DFT results

[HSE06] Ag4Cu5 [Cm], Pd substituting for Cu (site 2 of 5), 1 in 20: substitution energy = -0.68 eV
[mBEEF] CdSnBi2 [I-42d], (110) surface, 9.5 Å film (remark: doubtful: it includes the strain energy of another functional's geometry): surface energy = 0.37 J/m²
[HISS] Sc₆Zn₅Si (scandium zinc silicide) [Cmmm], (010) face, t_film = 14.0 Å: density of states within about 0.2 eV of the Fermi level = 0.638 states/eV per atom
[HSE06] β-potassium tetrahydridoborate(001) surface, t_film = 9.8 Å: theoretical smallest direct gap = 6.922 eV
[r²SCAN] Sr2PtSn6 [P-3m1], (10-10) surface, 11.6 Å film: surface energy = 0.41 J/m²
[PBEsol] Ba₂TbNbO₆ (barium terbium niobium oxide) [I4/m], (100) face, t_film = 5.9 Å: magnetic moment = 0.60 μB per atom
[r²SCAN] α-cristobalite SiO2 [P41212], Fe substituting for Si, 6.25% Fe: net spin moment of the cell = 4 μB, largest spin moment on one atom = 3.099 μB
[rMS-RPBEl] VPt4 [I4/m]: density of states within about 0.2 eV of the Fermi level = 1.192 states/eV per atom
[PBEsol+DMFT] MnFe₄PtNi₄ intermetallic [P4mm], (110) face, t_film = 3.6 Å: largest lasting moment of a d shell in the paramagnet = 3.967 μB, largest instantaneous moment of a d shell = 4.051 μB
[rVV10] CdI2-type silicon(IV) sulfide [P-3m1], C-on-S substitution, 1-in-48 replacement: substitution energy = 4.11 eV
[LAK] Al₄Rh₄Ir₄Cd₃Mg [P-43m] (remark: doubtful: it includes the strain energy of another functional's geometry): energy of mixing from MgIrRhAl and CdIrRhAl in the F-43m structure = 3.597 meV/atom
[MS-B86bl] TiCrC (titanium chromium carbide) [R3m]: density of states within about 0.2 eV of the Fermi level = 0.828 states/eV per atom, mean Fermi velocity = 2.389 10⁵ m/s
[r²SCAN+rVV10] ordered Sn₀.₄₃₇₅Ge₀.₁₂₅Si₀.₄₃₇₅ [P2], neutral Sn antisite on the Ge site, 32-atom supercell, elemental reference states (remark: doubtful: it includes the strain energy of another functional's geometry): formation energy = 0.03 eV
[PET-MAD-S 1.6 (machine-learned potential)] Ga₃As₂Sb [P31m], Ge-on-As substitution (site 2 of 2), 1-in-12 replacement: substitution energy = 0.91 eV
[r²SCAN] InGaAsSb [Pmm2], neutral As-on-Ga antisite (site 1 of 3), 24-atom cell: mean outward shift of the defect site's first shell of neighbours = 0.107 Å, largest shift of a host atom = 0.145 Å
[r²SCAN] Sr2Bi2O2Se3 [C2/m], (010) surface, 8.1 Å film: surface energy = 0.56 J/m²
[PBEsol] TaMoC2 [P4/mmm]: density of states within about 0.4 eV of the Fermi level = 0.471 states/eV per atom
[HSE06] MnCo₈ intermetallic [I4/mmm], (001) face, t_film = 6.9 Å (remark: doubtful: the cells may be in different spin or electronic states, so their differences needn't come from the stated change): density of states within about 0.2 eV of the Fermi level = 0.213 states/eV per atom, spin polarisation near the Fermi level = -0.32 %, largest spin moment on one atom = 4.226 μB
[AM05] MoWGe₂Si₂ [Amm2], neutral Ge antisite on the Si site (next to 3 Ge, 3 Mo, 2 Si and 2 W), 36-atom supercell, elemental reference states (remark: doubtful: it includes the strain energy of another functional's geometry): formation energy = 0.57 eV
[r²SCAN+SOC] Ti4Co7Ge6 [Im-3m], Re substituting for Ti, 1 in 8: density of states within about 0.4 eV of the Fermi level = 0.754 states/eV per atom
[PBEsol] zinc aluminate spinel, Cr-on-Al substitution, 1-in-8 replacement: substitution energy = 2.87 eV
[optB86b-vdW] HfCoAl₂ intermetallic [P4/mmm]: density of states within about 0.4 eV of the Fermi level = 0.666 states/eV per atom, spin polarisation near the Fermi level = -3.13 %, largest spin moment on one atom = 0.398 μB
[rMS-RPBEl] AuInSn₂ intermetallic [R3m], (11-20) face, t_film = 4.3 Å (remark: doubtful): density of states within about 0.2 eV of the Fermi level = 0.498 states/eV per atom
[PBEsol] AlIn₂NiIr₂Ti₃ [Amm2]: elastic Debye temperature = 372.0 K